DFT results

Calculations on an O atom (neighbours Zn at 1.92 Å (which has 4 O), Ga at 1.94 Å (4 O), Zn at 1.96 Å (4 O); 2.64 Å from the defect) at an O vacancy holding one H (charge -1; as H on metal; the missing O was bonded to 2 Ga and 1 Zn; nearest metals Ga at 1.9 Å, Zn at 2.1 Å, Ga at 2.7 Å, Ga at 3.1 Å and Zn at 3.4 Å) in InGaZnO₄ with an amorphous structure with LAK on r2SCAN geometries (remark: such values missed their lab check; a learned potential made the glass; it may ionize in a larger cell; metals trap two of the electrons, and in HSE06 such forms are almost never as stable as charge +1; the sign means little, as η is near 1) yield a NQCC C_Q for ¹⁷O of -3.16 MHz and an asymmetry parameter η of the electric field gradient tensor of 0.95.